First-principles data

Calculations on Cs<sub>2</sub>N<sub>3</sub>Br (space group P4/mbm) with DFT (PBEsol) yield an electron effective mass m* of 0.69 m₀.
Calculations on a (001)-oriented surface of Ta<sub>8</sub>Pt (space group Fmmm) (film thickness 6.8 Å) with r2SCAN meta-GGA yield a surface energy σ of 3.02 J m-2.